DFT results

TaMoO4 [P-1] was studied in DFT (r2SCAN), where its net magnetic moment equals 0.00 μB per atom. Within DFT-PBE, MoPO4 [Amm2] is found to have a net magnetic moment of 0.00 μB per atom.